First-principles data

Within r²SCAN molecular dynamics, the recoil ejection of SiF from the surface of Si(110) with one Si-H bond per outermost atom, of which 4.8 per nm² are converted to Si-F (kick along the outward normal to the group SiF as a whole, which has 3 Si-Si bonds to the surface and whose Si lies 1.29 Å below the highest atom, 1.25 nm² cell at 0 K, one trajectory after a recoil of 9.502 eV) is found to have a normal kinetic energy of SiF at 101.49 fs of 0.71 eV.
the gas-phase dissociative electron attachment e⁻ + Ti(GeH3)(NMe2)3 → Ti(NMe2)3⁻ + GeH3 was studied in B2GP-PLYP-D3(BJ)//ωB97X-D3(BJ) (remark: not checked against measurements; a ground state's spin is unsure), where its thermodynamic threshold (T = 0 K) equals 2.88 eV.
Within r²SCAN with semicore states, an O atom (bonded to 4 In at 2.15 to 2.33 Å) in amorphous In2O3 (defect-free, quenched sample 5) (remark: such values missed their lab check; a learned potential made the glass) is found to have a ¹⁷O NMR quadrupolar coupling parameter C_Q of -2.00 MHz.
Within HSE06, magnesium replacing boron in zinc-blende BN (charge 0, spin 1/2, about C3v symmetry, nucleus: B with 4 N at 1.50 to 1.59 Å, 3.23 Å from the atom with the most spin, mean of 6 alike) is found to have a N↑ − N↓ in the atom's Voronoi cell of -0.001 electrons and a p-projected spin magnetization within the atom's PAW sphere of -0.001 electrons.